- NdCsSe2(0001) [P63/mmc, hexagonal]: r2SCAN+rVV10 (remark: 4f levels left out) ionization potential (IP) 2.06 eV
- Nb2O3 [R-3], (10-11) surface: DFT (r2SCAN) ionization potential (IP) 4.57 eV
- palladium(IV) fluoride (PdF4) [Fdd2, orthorhombic], (010)-oriented surface: r2SCAN+rVV10 ionization potential (IP) 10.21 eV
- Al3GaSb3As(210) [Pmn21, orthorhombic]: r2SCAN+rVV10 ionization potential (IP) 5.12 eV
- ZnCeAsN(102) [P4/nmm, tetragonal]: r2SCAN+rVV10 ionization potential (IP) 4.05 eV
- InCdCsS3(001) [C2/c, monoclinic]: r2SCAN+rVV10 ionization potential (IP) 5.24 eV
- Th3SnO7 [P4/nmm], (001) surface: DFT (r2SCAN) ionization potential (IP) 5.80 eV
- AcYSe3(130) [Cmcm, orthorhombic]: r2SCAN+rVV10 ionization potential (IP) 4.62 eV